When an O atom (in C6H18N3O3Sn; bonded to O and C; accepting an H bond from O) of the adsorbed product of the step O-Sn(NMe2)3* + O3 → O-Sn(NMe2)2(NMeCH2-OOOH)* (earlier: Sn(NMe2)4 binds at O-H and loses NMe2 as HNMe2) on α-cristobalite SiO2(101) with 4.9 single silanols per nm² (coverage 0.61 per nm²) is calculated with HSE06 ΔSCF on r2SCAN+rVV10 geometries (remark: not checked against measurements; the product may have lower forms; less sure, as electrons probably drifted into a level that the hole pulls down), the O 1s CLS vs. O-bonded O in gas-phase O<sub>3</sub> is -2.30 eV.
We ran HSE06 ΔSCF on r2SCAN geometries on an O atom (neighbours Ga at 1.84 Å (which has 4 O), Ga at 1.87 Å (4 O), Ga at 1.93 Å (5 O)) in amorphous Ga-Zn-O with Ga:Zn = 5:1 (sample 2, generated by quenching, no defect introduced) (remark: not checked against measurements; a learned potential made the glass) and found that its oxygen 1s core-level binding energy minus its mean value in the film without defects is 0.10 eV.
When an O atom (neighbours Ga at 1.87 Å (which has 4 O), Ga at 1.91 Å (4 O), In at 2.22 Å (6 O), In at 2.46 Å (6 O); 2.22 Å from the defect) at an O vacancy (charge +2; the missing O was bonded to 1 In and 2 Ga; nearest metals Ga at 2.0 Å, In at 2.1 Å, Ga at 2.3 Å, Zn at 2.7 Å and In at 3.4 Å) in amorphous In-Ga-Zn oxide (In:Ga:Zn = 3:1:1) is calculated with r2SCAN ΔSCF (remark: not checked against measurements; a learned potential made the glass; without the cell's charged background, about 0.2 eV higher per unit of positive charge), the oxygen 1s core-level binding energy minus its mean value in the film without defects is 0.94 eV.
When an O atom (bonded to 3 Hf at 2.13 to 2.18 Å and 1 La at 3.04 Å; bonded to the added La; 4.8 Å into the amorphous HfO2 from the electrode's outer plane) at La on Hf's site (2.9 Å into the amorphous HfO2 from the electrode's outer plane) in a stack of amorphous HfO<sub>2</sub> sandwiched between TiN(001) electrodes with 5.2 additional O atoms/nm² is calculated with LAK ΔSCF on r2SCAN geometries (remark: atoms' shifts narrowly missed their lab check; one small model of the interface; the stack has a lower, rebuilt form; includes a wider rearrangement of the stack; atoms move off their sites; the shift's zero is unsure by a few tenths of an eV), the O 1s core-level shift relative to the mean binding energy 3 to 5.5 Å from the metal in defect-free amorphous HfO<sub>2</sub> is 0.22 eV.
We ran HSE06 ΔSCF on r2SCAN geometries on an O atom (of a hydroxyl; neighbours Ga at 1.92 Å (which has 5 O), In at 2.21 Å (6 O), In at 2.52 Å (6 O); H at 0.969 Å; 0.97 Å from the defect) at interstitial H (charge +1; as a hydroxyl; nearest metals Ga at 2.4 Å, In at 2.6 Å, Ga at 2.9 Å, In at 3.0 Å and In at 3.2 Å) in amorphous In-Ga-O with In:Ga = 1:1 (remark: a learned potential made the glass; without the cell's charged background, about 0.2 eV higher per unit of positive charge) and found that its oxygen 1s core-level binding energy minus its mean value in the film without defects is 2.13 eV.
When an O atom (neighbours In at 2.05 Å (which has 5 O), In at 2.09 Å (6 O), In at 2.29 Å (4 O); 2.26 Å from the defect) at an O vacancy holding one H (charge -1; as H on metal; the missing O was bonded to 3 In and 1 Zn; nearest metals Ga at 1.6 Å, In at 1.7 Å, In at 2.4 Å, Zn at 3.0 Å and In at 3.6 Å) in non-crystalline In–Ga–Zn oxide with [In]:[Ga]:[Zn] = 2:1:1 is calculated with HSE06 ΔSCF on r2SCAN geometries (remark: not checked against measurements; a learned potential made the glass; metals trap two of the electrons, and in HSE06 such forms are almost never as stable as charge +1; without the cell's charged background, about 0.2 eV higher per unit of positive charge), the oxygen 1s core-level binding energy minus its mean value in the film without defects is -1.02 eV.
We ran PBEsol ΔSCF on r2SCAN+rVV10 geometries on an O atom (in OH; bonded to H, and to Si of the surface) of reacted acetylacetone (enol) (split into C5H7O (on Si) and OH (on Si)) on clean Si(100)-p(2×2) surface with asymmetric dimers (adsorbed at an areal density of 0.85/nm²) (remark: not checked against measurements; other products may be lower) and found that its core-level O 1s binding-energy shift (relative to O bonded to H and C in gaseous Hacac) is -1.72 eV.
We ran PBEsol ΔSCF on r2SCAN geometries on an O atom (bonded to 2 Hf at 1.98 to 2.19 Å and 1 Ta at 2.09 Å; 3.0 Å from the defect's centre; 2.0 Å into the monoclinic HfO2(001) from the electrode's outer plane) at O on N's site (in the electrode's outer plane) in a stack of monoclinic HfO<sub>2</sub>(001) film with TaN(001) top and bottom electrodes (remark: atoms' shifts narrowly missed their lab check; one small model of the interface; the stack has a lower, rebuilt form; the shift's zero is unsure by a few tenths of an eV) and found that its O 1s binding energy minus its mean over atoms 3 to 5.5 Å from the metal in monoclinic HfO<sub>2</sub>(001) without the defect is -0.18 eV, its O 1s ΔBE, initial-state part (ref. mean line 3–5.5 Å from the metal in defect-free m-HfO<sub>2</sub>(001)) is -0.10 eV and its final-state term of ΔE<sub>B</sub>(O 1s) relative to the mean E<sub>B</sub> at 3–5.5 Å from the metal in defect-free monoclinic HfO<sub>2</sub>(001) is -0.08 eV.
We ran r2SCAN ΔSCF on HSE06 geometries on an O atom (bonded to 2 Si at 1.60 to 1.61 Å with an angle of 131°; 4.4 Å from the defect's centre; 2.0 Å into the amorphous SiO2 from the interface) at an O vacancy (charge +2; 0.7 Å into the amorphous SiO2 from the interface) in a stack of Hf<sub>0.5</sub>Zr<sub>0.5</sub>O<sub>2</sub> (orthorhombic, (100) orientation) on SiO<sub>2</sub> (amorphous) (remark: atoms' shifts narrowly missed their lab check; one small model of the interface; the alloy is an ordered stand-in; atoms move off their sites; not converged with the cell's size) and found that its O 1s BE shift vs. the same atom without the defect is 0.87 eV.
We ran LAK ΔSCF on r2SCAN geometries on an O atom (neighbours Ga at 1.84 Å (which has 4 O), Ga at 1.88 Å (4 O), Zn at 2.06 Å (4 O), Zn at 2.44 Å (4 O)) in non-crystalline In–Ga–Zn oxide with [In]:[Ga]:[Zn] = 1:1:2 (sample 5, generated by quenching, no defect introduced) (remark: not checked against measurements; a learned potential made the glass) and found that its oxygen 1s core-level binding energy minus its mean value in the film without defects is 0.82 eV.
When an O atom (bonded to 2 Si at 1.64 to 1.65 Å with an angle of 163°; 3.8 Å from the defect's centre; 2.4 Å into the amorphous SiO2 from the interface) at interstitial H (charge +1; 5.4 Å into the amorphous SiO2 from the interface) in a stack of Si(001) with an overlayer of SiO<sub>2</sub> (model 2) is calculated with PBEsol ΔSCF on HSE06 geometries (remark: atoms' shifts narrowly missed their lab check; one small model of the interface), the ΔE<sub>B</sub>(O 1s) referenced to the average line position inside the a-SiO<sub>2</sub> layer without the defect is 0.70 eV, the oxygen 1s chemical shift excluding final-state screening, referred to the average photoemission line inside the amorphous SiO<sub>2</sub> film without the defect is 1.05 eV and the core-hole relaxation contribution to the O 1s chemical shift vs. the defect-free a-SiO<sub>2</sub> interior average is -0.35 eV.
We ran r2SCAN ΔSCF on an O atom (neighbours Ga at 1.82 Å (which has 4 O), Ga at 1.87 Å (5 O), Zn at 2.01 Å (5 O); 3.31 Å from the defect) at an O vacancy (charge +2; the missing O was bonded to 1 In, 1 Ga and 1 Zn; nearest metals In at 2.4 Å, Zn at 2.4 Å, Ga at 3.2 Å, Ga at 3.3 Å and In at 3.4 Å) in amorphous In-Ga-Zn oxide (In:Ga:Zn = 1:3:2) (remark: not checked against measurements; a learned potential made the glass; includes a lasting rearrangement of the glass; without the cell's charged background, about 0.2 eV higher per unit of positive charge) and found that its oxygen 1s core-level binding energy minus its mean value in the film without defects is -0.49 eV.
We ran HSE06 ΔSCF on r2SCAN geometries on an O atom (of a hydroxyl; neighbours Zn at 1.87 Å (which has 4 O), Zn at 1.93 Å (4 O); H at 0.989 Å; 0.99 Å from the defect) at interstitial H (charge +1; as a hydroxyl; nearest metals Zn at 2.4 Å, Zn at 2.5 Å, Zn at 2.7 Å, In at 3.1 Å and Ga at 3.4 Å) in InGaZnO<sub>4</sub> in a low-density amorphous state at 5.53 g/cm³ (remark: a learned potential made the glass; includes a lasting rearrangement of the glass; without the cell's charged background, about 0.2 eV higher per unit of positive charge) and found that its oxygen 1s core-level binding energy minus its mean value in the film without defects is 0.58 eV.
We ran HSE06 ΔSCF on r2SCAN+rVV10 geometries on an O atom (in HMoO3; bonded to H and Mo) of the adsorbed product of the step O-MoO2Cl* + H2O → O-MoO2(OH)* + HCl (earlier: MoO2Cl2 binds at O-H and loses Cl as HCl) on hydroxylated m-HfO<sub>2</sub>(-111) slab with 2.3 singly coordinated and 2.3 bridge-bonded OH groups per nm² of surface (adsorbed at an areal density of 0.76/nm²) (remark: not checked against measurements; the product may have lower forms) and found that its O 1s core-level shift with respect to Mo-bound O in gaseous MoO<sub>2</sub>Cl<sub>2</sub> is -0.92 eV.
When Si substituting for Al adjacent to Si substituting for Al (Si<sub>Al</sub>–Si<sub>Al</sub>) in corundum (alumina) (charge -2, atom: O with 1 Si at 1.64 Å and 2 Al at 1.84 to 1.85 Å, 1.6 Å from the defect) is calculated with HSE06 ΔSCF on r2SCAN geometries (remark: such values missed their lab check), the change in oxygen 1s binding energy from its perfect-crystal value is -0.17 eV.
When As on a lattice site adjacent to the O interstitial (As<sub>Ge</sub>–O<sub>i</sub>) in alpha-germanium (at the measured lattice, charge +1, atom: O with 2 Ge at 1.78 to 1.80 Å, part of the defect) is calculated with PBEsol ΔSCF on r2SCAN geometries (remark: such values missed their lab check; one k-point can split like atoms by about 0.3 eV), the O 1s XPS chemical shift vs. interstitial O (q = 0) is 0.33 eV.
When an O atom (bonded to 2 Si at 1.61 to 1.64 Å with an angle of 125°; 2.4 Å into the amorphous SiO2 from the SiO2/HfO2 interface nearest the channel's lower face) in a stack of HfO<sub>2</sub>/SiO<sub>2</sub>/Si(001) is calculated with PBEsol ΔSCF on HSE06 geometries (remark: atoms' shifts narrowly missed their lab check; one small model of the interface), the O 1s XPS chemical shift referenced to the mean line in the interior of the amorphous SiO<sub>2</sub> above the channel is -0.24 eV, the initial-state component of the O 1s binding-energy shift, referenced to the average peak position inside the a-SiO<sub>2</sub> on the channel's top surface is -0.27 eV and the final-state (FS) part of the oxygen 1s photoemission shift, measured from the average line inside the amorphous SiO<sub>2</sub> atop the channel is 0.03 eV.
When an O atom (bonded to C, and to Ti of the surface; one of 2 alike) of intact adsorbed CO2 on bare TiN(100) (coverage 0.86 per nm²) is calculated with r2SCAN ΔSCF on r2SCAN+rVV10 geometries (remark: not checked against measurements), the O 1s core-level shift (CLS) from O bound to C in gas-phase CO<sub>2</sub> after conversion to the vacuum scale by adding the adsorbate-free surface's work function is -7.27 eV, the O 1s initial-state shift vs. C-bound O in CO<sub>2</sub>(g), adsorbate-free surface work function added is -3.05 eV and the final-state relaxation contribution to the O 1s chemical shift from oxygen bonded to carbon in the free CO<sub>2</sub> molecule, vacuum-referenced by adding the adsorbate-free surface's work function is -4.22 eV.
When an O atom (neighbours Ga at 1.94 Å (which has 4 O), Ga at 1.98 Å (3 O), In at 2.23 Å (6 O), In at 2.41 Å (5 O); 1.71 Å from the defect) at an O vacancy (charge 0; the missing O was bonded to 1 In and 2 Ga; nearest metals Ga at 1.4 Å, In at 1.9 Å, Ga at 2.0 Å, In at 3.5 Å and In at 3.6 Å) in amorphous In-Ga-Zn oxide (In:Ga:Zn = 4:1:1) is calculated with r2SCAN ΔSCF (remark: not checked against measurements; a learned potential made the glass), the oxygen 1s core-level binding energy minus its mean value in the film without defects is 0.82 eV.
We ran PBEsol ΔSCF on HSE06 geometries on an O atom (bonded to 2 Si at 1.66 to 1.67 Å with an angle of 141°; 0.1 Å into the amorphous HfO2 from the interface) in a stack of HfO2 on Si(001) (remark: atoms' shifts narrowly missed their lab check; one small model of the interface) and found that its O 1s BE shift (reference: mean peak position inside the amorphous HfO<sub>2</sub> film) is 0.89 eV, its initial-state shift ΔE<sub>B</sub> of the O 1s level relative to its mean in the interior of the amorphous HfO<sub>2</sub> is 0.81 eV and its O 1s binding-energy shift due to final-state effects (reference: average line inside the amorphous HfO<sub>2</sub> film) is 0.08 eV.
We ran LAK ΔSCF on r2SCAN geometries on an O atom (neighbours Ga at 1.88 Å (which has 4 O), In at 2.14 Å (5 O), In at 2.40 Å (6 O)) in amorphous In-Ga-Zn oxide (In:Ga:Zn = 10:1:1) (defect-free, quenched sample 4) (remark: not checked against measurements; a learned potential made the glass) and found that its oxygen 1s core-level binding energy minus its mean value in the film without defects is 0.16 eV.
When Si substituting for Ga adjacent to a Ga-site vacancy (Si<sub>Ga</sub>–V<sub>Ga</sub>) in beta-gallium oxide (charge -2, on the Ga site with 4 O at 1.84 to 1.87 Å, atom: O with 1 Si at 1.75 Å and 2 Ga at 1.95 Å, 1.7 Å from the defect) is calculated with HSE06 ΔSCF on r2SCAN geometries (remark: such values missed their lab check), the ΔE<sub>B</sub>(O 1s) relative to the same site in the perfect lattice is -0.88 eV and the O 1s XPS chemical shift vs. the mean of all oxygen sites in the defect-free crystal is -1.12 eV.
We ran r2SCAN ΔSCF on an O atom (neighbours Ga at 1.83 Å (which has 5 O), Ga at 1.89 Å (4 O), Ga at 1.99 Å (6 O)) in amorphous In-Ga-O with In:Ga = 1:5 (sample 2, generated by quenching, no defect introduced) (remark: not checked against measurements; a learned potential made the glass) and found that its oxygen 1s core-level binding energy minus its mean value in the film without defects is -0.34 eV.
When an O atom (bonded to 2 Al at 1.75 to 2.05 Å and 1 Zr at 2.00 Å; 2.5 Å from the defect's centre; 0.5 Å into the amorphous Al2O3 from the interface) at an O vacancy (charge 0; 0.6 Å into the amorphous ZrO2 from the interface) in a stack of a-ZrO<sub>2</sub>/a-Al<sub>2</sub>O<sub>3</sub> stack is calculated with PBEsol ΔSCF on HSE06 geometries (remark: atoms' shifts narrowly missed their lab check; one small model of the interface), the O 1s BE shift vs. the same atom without the defect is 0.02 eV, the O 1s core-level shift in the initial-state approximation, with respect to the same atom in the absence of the defect is 0.27 eV and the O 1s chemical shift due to final-state effects, relative to the same atom in the defect-free system is -0.25 eV.